Simulation summary

Ca5Pt2As (Cmcm, No. 63) was studied in DFT (r2SCAN), where its energy of formation equals -1.0 eV/atom. CaRh2B2 (Fddd, No. 70) was studied in r2SCAN+rVV10, where its energy of formation equals -0.7 eV/atom. Within DFT (r2SCAN), PbYBiO6 (P312, No. 149) is found to have an energy of formation of -1.7 eV/atom. Cs2CuI3 (Cmcm) was studied in r2SCAN+rVV10, where its energy of formation equals -1.2 eV/atom. Within DFT (r2SCAN), Rb3GdO3 (C2/m, No. 12) is found to have an energy of formation of -2.0 eV/atom. Within DFT (r2SCAN), K3Cu8S6 (C2/m, No. 12) is found to have an energy of formation of -0.6 eV/atom. Within vdW-DF-cx, Ba2AuI2 (P-3m1, No. 164) is found to have an energy of formation of -1.2 eV/atom. TlZnGaS4 (I-4, No. 82) was studied in r2SCAN+rVV10, where its energy of formation equals -0.6 eV/atom. Within r2SCAN+rVV10, La(CN)3 (Fm-3m, No. 225) is found to have an energy of formation of -0.1 eV/atom. PaSi (Cmcm, No. 63) was studied in DFT (r2SCAN), where its energy of formation equals -0.5 eV/atom. MnOBr (Pmmn, No. 59) was studied in r2SCAN+rVV10, where its energy of formation equals -1.6 eV/atom. As measured, NiBi (P63/mmc) has a formation enthalpy of -1.85 kcal/mol (298 K). Within DFT (r2SCAN), NiAs-type NiBi (P63/mmc) is found to have an energy of formation of 0.0 eV/atom. BaIr2 (Fd-3m, No. 227) was studied in DFT (PBE), where its energy of formation equals -0.1 eV/atom. Within DFT (r2SCAN), ThGe(PO4)2 (Pc, No. 7) (nonmagnetic calculation) is found to have an energy of formation of -2.7 eV/atom. NbOF3 (Imm2) was studied in r2SCAN+rVV10, where its energy of formation equals -3.2 eV/atom. AcPdSi3 (I4mm) was studied in DFT (r2SCAN), where its energy of formation equals -0.7 eV/atom. LiAlSi2N4 (I-4, No. 82) was studied in DFT (r2SCAN), where its energy of formation equals -1.4 eV/atom. SrGaGeH (P3m1) was studied in r2SCAN+rVV10, where its energy of formation equals -0.6 eV/atom. As measured, SrO (Fm-3m) has a formation enthalpy of -590.4 kJ/mol (298 K). strontium oxide (SrO) (P63/mmc, No. 194) was studied in DFT (r2SCAN), where its energy of formation equals -2.9 eV/atom. Within r2SCAN+rVV10, Ca2ZnGe2O7 (P-421m, No. 113) is found to have an energy of formation of -2.4 eV/atom. Within rev-vdW-DF2, TlBaOBr (Pmmn, No. 59) is found to have an energy of formation of -1.7 eV/atom. Ac2BiI2 (P-3m1) was studied in rev-vdW-DF2, where its energy of formation equals -1.3 eV/atom. Within DFT (r2SCAN), ScFeSi (Pnma, No. 62) is found to have an energy of formation of -0.6 eV/atom. Within DFT (r2SCAN), La3Pt9H (R3m, No. 160) (nonmagnetic calculation) is found to have an energy of formation of -0.9 eV/atom. Tl2ICl (P4/mmm, No. 123) was studied in r2SCAN+rVV10, where its energy of formation equals -0.9 eV/atom. Within DFT (r2SCAN), Hg3S2F2 (I213) is found to have an energy of formation of -0.9 eV/atom. Nb2NiSi2 (Cm) was studied in DFT (r2SCAN), where its energy of formation equals -0.7 eV/atom. NaRu2As2 (I4/mmm, No. 139) was studied in r2SCAN+rVV10, where its energy of formation equals -0.4 eV/atom. Ba2YFeO6 (Fm-3m, No. 225) was studied in DFT (r2SCAN), where its energy of formation equals -2.7 eV/atom. Within DFT (r2SCAN), Sr7Ni5Ga2O20 (C2, No. 5) is found to have an energy of formation of -2.1 eV/atom. HfSeS (P2/m) was studied in r2SCAN+rVV10, where its energy of formation equals -1.6 eV/atom. Within r2SCAN+U, BaCu2MnO6 (R-3) is found to have an energy of formation of -1.6 eV/atom.